{"compound": "α-quartz SiO₂(0001) (9.7 geminal silanols nm⁻²)", "system": "band of the Si-O stretch of OH bonded to Si (the lower in wavenumber of 2 such; one mode per cell), 1.4 nm² cell", "method": "rev-vdW-DF2", "bond length averaged over the stretching bonds [Å]": 1.650}